Relaxed structures from a DFT study of interstitial O near the interface of orthorhombic HfO2(100) on amorphous SiO2

They can include metastable forms and reference structures, such as a clean host or a free molecule. Learned potentials proposed many of the starting structures, and made any amorphous part.

A periodic cell (Hf100O349Si74, charge -1, net moment 1 μB), relaxed in HSE06:
523
Lattice="11.312 11.2991 0 -11.2096 11.2991 0 0 0 25.829" pbc="T T T"
O -1.619 7.98 0.016
O -0.096 10.226 0.036
O -1.558 19.275 0.017
O -0.035 21.516 0.043
O -4.492 12.379 0.146
O 6.769 12.373 0.13
O 2.873 6.01 0.179
O -6.322 7.642 0.224
O 4.938 7.637 0.225
O 2.931 17.311 0.169
O 0.333 6.769 0.332
O 7.24 8.843 0.261
O -4.023 8.85 0.265
O -1.933 13.213 0.293
O 9.328 13.198 0.268
O 0.397 18.067 0.333
O -8.804 10.923 0.395
O 2.445 10.921 0.378
O -6.333 15.453 0.414
O 4.935 15.459 0.411
Hf -2.189 4.116 0.942
Hf -8.809 13.14 0.946
Hf 2.45 13.136 0.947
Hf 1.085 4.959 0.955
Hf -2.13 15.42 0.954
Hf 1.148 16.261 0.965
Hf -7.709 9.299 1.103
Hf 3.548 9.3 1.093
Hf -0.01 8.58 1.194
Hf 0.046 19.873 1.202
Hf 4.625 5.87 1.3
Hf -4.452 10.689 1.262
Hf 6.81 10.688 1.252
Hf 5.934 14.095 1.34
Hf 4.672 17.173 1.301
Hf -3.067 7.387 1.408
Hf -0.786 11.914 1.435
Hf 10.474 11.91 1.427
Hf -5.328 14.097 1.351
Hf -3.011 18.684 1.406
O -2.502 10.714 1.749
O 8.758 10.708 1.743
O -0.4 3.698 1.834
O -6.984 12.91 1.781
O 4.276 12.912 1.778
O -0.341 15.004 1.847
O -4.707 6.203 1.883
O 1.853 8.434 1.894
O -4.648 17.494 1.877
O 1.907 19.734 1.904
O 0.944 1.095 2.438
O 2.012 3.4 2.417
O -5.944 10.055 2.4
O 5.317 10.059 2.393
O 0.995 12.395 2.445
O -3.538 14.627 2.416
O 7.716 14.628 2.404
O 2.064 14.695 2.429
O -2.408 5.595 2.568
O -1.373 7.908 2.556
O 4.15 7.886 2.643
O -2.35 16.896 2.575
O -1.322 19.208 2.562
O 3.214 5.572 2.662
O -7.109 7.88 2.65
O -0.267 10.196 2.671
O -4.745 12.318 2.717
O 6.515 12.319 2.705
O 3.253 16.869 2.66
O -0.218 21.496 2.673
O 0.721 6.119 2.939
O 0.771 17.425 2.948
O -3.78 8.65 2.984
O 7.482 8.646 2.983
O -8.239 10.684 3.016
O 3.02 10.689 3.01
O -5.914 15.314 3.016
O 5.339 15.314 3.014
O -1.498 1.627 3.095
O -1.44 12.928 3.108
Hf 0.26 2.841 3.601
Hf -4.23 5.103 3.64
Hf 2.416 7.299 3.611
Hf -6.613 11.813 3.599
Hf 4.649 11.818 3.596
Hf 0.312 14.142 3.612
Hf -4.171 16.402 3.643
Hf 2.467 18.6 3.621
Hf -2.018 9.661 3.714
Hf 9.24 9.663 3.714
Hf 3.423 4.062 4.009
Hf -0.995 6.278 4.011
Hf -5.624 8.559 3.967
Hf 5.636 8.562 3.96
Hf -9.997 10.837 3.975
Hf 1.265 10.838 3.975
Hf -3.287 13.111 4.017
Hf 7.97 13.112 4.008
Hf 3.47 15.362 4.015
Hf -0.942 17.584 4.024
O -7.717 13.272 4.446
O -0.964 4.224 4.505
O -5.455 6.505 4.481
O 5.808 6.506 4.472
O 1.253 8.757 4.497
O -3.185 11.063 4.526
O 8.069 11.065 4.519
O 3.539 13.271 4.452
O -0.903 15.529 4.519
O 1.301 20.053 4.508
O 0.513 1.286 4.993
O -1.73 8.077 5.045
O -6.209 10.322 5.013
O 5.046 10.321 5.005
O 0.563 12.586 5.011
O -3.931 14.862 5.045
O 7.32 14.859 5.037
O 2.744 5.808 5.106
O 2.789 17.109 5.117
O -1.677 19.383 5.055
O 1.669 3.541 5.186
O -2.825 5.808 5.196
O -7.332 8.056 5.246
O 3.93 8.053 5.235
O -0.582 10.341 5.246
O 1.722 14.841 5.211
O -2.77 17.113 5.202
O -0.53 21.64 5.249
O -5.045 12.597 5.298
O 6.201 12.599 5.286
O 0.178 6.518 5.708
O -4.333 8.797 5.674
O 6.923 8.798 5.674
O -8.797 11.051 5.701
O 2.461 11.053 5.704
O -2.077 13.328 5.748
O 9.176 13.327 5.738
O -6.548 15.554 5.703
O 4.704 15.558 5.711
O 0.224 17.82 5.729
Hf -2.197 4.073 6.277
Hf 4.559 6.325 6.262
Hf 0.071 8.598 6.255
Hf -4.434 10.855 6.268
Hf 6.822 10.858 6.265
Hf -8.914 13.099 6.254
Hf 2.339 13.095 6.263
Hf -2.14 15.379 6.285
Hf 4.599 17.628 6.275
Hf 0.12 19.909 6.271
Hf 1.36 5.114 6.636
Hf -3.178 7.398 6.589
Hf -7.627 9.649 6.609
Hf 3.631 9.641 6.599
Hf -0.892 11.929 6.603
Hf 10.365 11.931 6.596
Hf -5.373 14.172 6.648
Hf 5.878 14.17 6.643
Hf -3.12 18.713 6.598
Hf 1.404 16.42 6.659
O -0.365 3.969 7.138
O -4.87 6.211 7.108
O 1.91 8.524 7.121
O -4.805 17.517 7.099
O 1.959 19.835 7.137
O -2.62 10.787 7.164
O 8.636 10.788 7.153
O -7.089 13.035 7.16
O 4.154 13.042 7.172
O -0.314 15.263 7.165
O 0.82 1.144 7.54
O -1.397 7.924 7.624
O -5.865 10.202 7.63
O 5.386 10.206 7.626
O 0.878 12.436 7.577
O -1.342 19.243 7.643
O 3.145 5.644 7.663
O -3.593 14.73 7.695
O 7.648 14.726 7.687
O 3.189 16.951 7.687
O -2.527 5.664 7.813
O 4.258 7.943 7.828
O -7.008 7.951 7.845
O -0.267 10.173 7.798
O -2.457 16.975 7.822
O -0.221 21.49 7.817
O 1.998 3.377 7.863
O -4.706 12.457 7.938
O 6.535 12.457 7.912
O 2.029 14.685 7.914
O 0.767 6.231 8.324
O -3.763 8.528 8.319
O 7.506 8.536 8.328
O 3.059 10.783 8.348
O 0.813 17.546 8.343
O -1.525 1.728 8.399
O -8.191 10.791 8.354
O -1.466 13.046 8.408
O 5.278 15.241 8.408
O -5.957 15.253 8.388
Hf 0.198 2.871 8.903
Hf -4.349 5.192 8.894
Hf 2.498 7.391 8.858
Hf -2.067 9.685 8.86
Hf 9.195 9.735 8.886
Hf -6.483 11.944 8.929
Hf 4.766 11.944 8.925
Hf 0.231 14.176 8.93
Hf -4.285 16.5 8.887
Hf 2.536 18.719 8.877
Hf 1.218 10.775 9.136
Hf -1.085 6.366 9.171
Hf -10.038 10.798 9.155
Hf -1.04 17.724 9.186
Hf 3.418 4.028 9.311
Hf -5.585 8.672 9.28
Hf 5.678 8.66 9.264
Hf -3.304 13.215 9.329
Hf 7.944 13.195 9.306
Hf 3.458 15.336 9.337
O 1.211 8.723 9.636
O -5.591 6.578 9.676
O 5.674 6.573 9.661
O 1.227 20.035 9.653
O -1.018 4.307 9.783
O -0.921 15.646 9.824
O -2.998 11.214 9.941
O 8.136 11.188 9.897
O 0.74 1.264 10.021
O -7.631 13.282 9.954
O 3.555 13.257 9.964
O 0.672 12.515 10.086
O 2.734 5.813 10.222
O -1.699 8.112 10.208
O -6.099 10.443 10.222
O 5.107 10.421 10.209
O 2.761 17.129 10.245
O -1.654 19.474 10.237
O -0.59 10.317 10.334
O -2.89 5.932 10.378
O -3.923 15.004 10.372
O 7.315 14.98 10.369
O -2.824 17.266 10.38
O -0.56 21.723 10.393
O 1.614 3.548 10.511
O -7.394 8.191 10.518
O 3.862 8.161 10.499
O -5.025 12.749 10.589
O 6.17 12.751 10.554
O 1.644 14.833 10.606
O -4.273 8.916 10.935
O 0.014 6.506 10.988
O 6.914 8.88 10.951
O -6.558 15.599 11.008
O 4.673 15.61 11.031
O 0.058 17.869 11.01
O -9.009 10.81 11.079
O 2.258 10.817 11.088
O -2.089 13.498 11.123
O 9.15 13.461 11.077
Hf 4.435 6.374 11.409
Hf 0.124 8.596 11.407
Hf 4.48 17.714 11.428
Hf 0.169 19.983 11.44
Hf -2.266 4.239 11.468
Hf 2.21 12.846 11.485
Hf -9.015 12.893 11.492
Hf -2.205 15.559 11.468
Hf -4.539 10.917 11.639
Hf 6.664 10.907 11.6
Hf -1.257 11.696 11.643
Hf 1.234 5.182 11.847
Hf -3.059 7.52 11.82
Hf 9.933 11.714 11.842
Hf 1.264 16.559 11.835
Hf -3.015 18.845 11.837
O -4.908 6.36 12.136
Hf -5.331 14.33 12.068
Hf 5.913 14.336 12.056
O -4.854 17.62 12.135
O 1.816 8.209 12.269
Hf 3.337 9.457 12.267
Hf -7.946 9.551 12.337
O 1.863 19.563 12.297
O -0.425 3.95 12.403
O 0.435 1.35 12.515
O 8.369 10.838 12.538
O -0.405 15.272 12.508
O -2.812 11.042 12.563
O 0.33 12.77 12.588
O 3.01 5.769 12.797
O 3.043 17.097 12.806
O -1.389 8.14 12.858
O -0.294 10.271 12.901
O -7.727 12.143 12.902
O 3.506 12.295 12.93
O -1.328 19.422 12.884
O -2.499 5.766 12.959
O 5.15 10.345 13.036
O -2.464 17.073 12.96
O -0.265 21.564 12.993
O 1.859 3.221 13.102
O 4.599 7.706 13.129
O -6.032 10.312 13.077
O -5.115 12.545 13.078
O 6.125 12.546 13.059
O -6.665 7.718 13.161
O 1.934 14.559 13.249
O -3.77 15.074 13.192
O 7.43 15.125 13.162
Si -0.007 2.679 13.338
O -1.669 2.056 13.414
Si 0.324 14.152 13.399
Si 6.07 7.176 13.546
O -3.975 8.24 13.524
O -6.74 14.616 13.49
O 4.569 14.691 13.549
Si -5.179 7.218 13.553
O 7.267 8.204 13.55
O 0.789 5.833 13.734
Si -6.389 11.777 13.748
Si 4.832 11.802 13.73
O 0.849 17.128 13.763
Si -0.93 9.236 13.987
Si -0.903 20.499 14.04
Si -3.483 5.134 14.108
Si -3.428 16.421 14.111
O -8.547 9.832 14.229
O 2.738 9.807 14.152
Si 3.057 3.418 14.256
Si 2.267 6.056 14.285
Si 2.328 17.398 14.302
Si 3.205 14.783 14.357
O -4.801 5.999 14.597
O -4.774 17.251 14.589
O 0.338 8.677 14.8
O 0.134 2.703 14.922
O -0.219 13.941 14.857
O 0.364 19.959 14.866
O 2.846 4.784 15.1
Si 1.914 8.858 15.141
O -2.048 9.567 15.109
O 9.169 9.555 15.131
O 2.94 16.158 15.148
O 2.556 7.367 15.163
O 2.599 18.694 15.198
Si 1.937 20.176 15.209
O -2.599 4.954 15.449
O -6.408 11.969 15.371
O 4.82 11.966 15.358
O -8.369 13.564 15.384
O 2.908 13.63 15.458
O -2.543 16.267 15.453
O -10.785 11.565 16.014
O 0.431 11.565 15.978
Si -0.084 1.779 16.206
Si -0.201 13.026 16.186
Si -7.125 13.121 16.296
Si 4.161 13.109 16.328
O -1.748 7.306 16.415
O -1.728 18.623 16.446
O 9.635 12.965 16.506
O 5.111 14.429 16.506
O -6.206 14.464 16.476
Si -2.032 8.895 16.596
O -1.755 12.826 16.584
Si -2.034 20.208 16.625
Si -1.866 5.72 16.683
O 1.845 9.473 16.66
Si -1.841 17.039 16.699
O 1.844 20.756 16.743
O -0.48 4.947 17.013
O -0.451 16.276 17.036
Si 0.617 10.411 17.124
O -3.77 14.372 17.242
Si 0.618 21.72 17.17
O 0.571 13.89 17.312
O 7.548 14.329 17.274
O 0.633 2.597 17.404
O -3.453 9.114 17.401
O 7.747 9.116 17.413
O -0.787 9.607 17.376
O -0.804 20.941 17.404
Si 6.099 14.847 17.713
Si -5.226 14.89 17.681
O -7.55 12.691 17.812
O 3.743 12.671 17.839
Si 8.781 13.449 17.78
Si -2.594 13.453 17.809
Si -0.194 3.786 18.12
O -2.633 5.541 18.081
Si -0.199 15.073 18.103
O 6.152 16.419 18.123
O -5.158 16.46 18.101
O -2.623 16.847 18.083
O 0.983 11.215 18.485
O -10.402 11.26 18.527
O 8.206 12.171 18.571
O -1.547 3.069 18.689
O -3.263 12.262 18.657
O -1.561 14.371 18.664
Si -4.175 8.884 18.859
Si 7.039 8.891 18.878
Si -3.925 5.78 18.977
O 5.628 14.016 19.015
O -5.697 14.068 18.987
Si -3.919 17.092 18.971
O -5.789 9.036 19.141
O 5.426 9.034 19.168
O 0.645 4.35 19.346
O -3.956 7.351 19.265
O 7.273 7.359 19.283
Si 4.313 13.129 19.303
Si -6.995 13.159 19.278
O 0.67 15.577 19.34
O 1.25 6.912 19.693
O 1.304 18.144 19.663
O -3.461 9.921 19.878
O 7.749 9.933 19.888
Si 0.331 10.933 19.933
O -1.21 11.297 19.901
Si -2.792 11.385 19.924
Si 8.474 11.37 19.94
Si 0.366 22.18 19.994
O 0.49 9.36 20.142
O 4.756 11.821 20.111
O -6.527 11.859 20.092
O 0.585 20.602 20.073
O 10.03 11.187 20.177
O -8.181 8.671 20.342
O 3.361 13.95 20.345
O -7.954 13.97 20.326
O -3.797 5.054 20.408
Si 1.157 5.445 20.37
O 3.05 8.736 20.399
O -3.782 16.343 20.386
Si 1.185 16.687 20.358
Si 1.602 19.474 20.539
Si 1.523 8.235 20.587
Si -6.579 8.767 20.553
Si 4.657 8.774 20.593
O 2.637 5.111 20.888
O 2.657 16.358 20.894
O -10.192 11.704 21.137
O 0.995 11.783 21.119
O 7.951 12.259 21.16
O -6.144 15.612 21.198
O 5.12 15.673 21.172
O -6.071 7.435 21.322
O 5.151 7.422 21.335
O -3.177 12.171 21.257
Si 3.543 3.893 21.387
Si 3.619 15.187 21.393
O -6.228 9.914 21.643
O 0.194 5.512 21.672
O 5.042 9.903 21.693
Si -6.527 11.487 21.668
Si 4.719 11.472 21.694
Si -4.645 15.897 21.669
Si 6.617 15.929 21.676
O 0.227 16.786 21.664
O 1.087 7.923 22.116
O 1.159 19.186 22.073
O -3.975 14.55 22.231
O 3.285 11.739 22.323
O 7.235 14.575 22.271
O -7.929 11.768 22.359
Si -3.951 12.956 22.398
Si 7.258 12.978 22.391
Si 1.719 11.977 22.534
O -5.439 12.348 22.49
O 5.774 12.362 22.53
Si -9.505 11.947 22.556
O -4.778 5.782 22.813
Si 0.457 6.608 22.838
O -4.731 17.054 22.802
Si 0.515 17.891 22.82
Si -5.809 7.032 22.869
Si 5.446 7.005 22.875
O 3.327 3.659 22.98
O 3.43 14.948 22.991
O 1.369 2.116 23.146
O 1.434 13.45 23.139
O 4.078 6.671 23.646
O 1.223 10.896 23.645
O 4.126 18 23.628
O -0.91 6.765 23.673
O -5.104 8.232 23.725
O 6.161 8.2 23.727
O -9.992 10.86 23.662
O 8.129 12.695 23.733
O -0.843 18.061 23.671
O -3.119 12.704 23.766
O 1.61 6.197 23.871
O 1.669 17.492 23.859
Si 2.491 2.844 24.108
Si 2.566 14.148 24.111
Si 2.822 6.946 24.662
Si 2.873 18.253 24.655
O -7.902 13.046 24.941
O 3.36 13.034 24.941
O 2.655 8.473 25.152
Si -5.398 8.68 25.231
Si 5.865 8.668 25.227
Si -10.102 11.057 25.243
Si 1.143 11.071 25.232
Si 7.96 13.214 25.232
O 2.701 19.775 25.159
Si -1.12 6.436 25.261
Si -3.3 13.224 25.257
Si -1.055 17.732 25.26
O 1.862 3.574 25.469
O -0.63 4.791 25.504
O 1.934 14.875 25.477
O -0.567 16.087 25.512
O -6.066 10.101 25.623
O 5.197 10.092 25.612
O -3.79 14.721 25.612
O 7.473 14.711 25.595
O 0.591 1.224 25.75
O -2.665 5.892 25.805
O 0.635 12.534 25.755
O -2.601 17.189 25.805
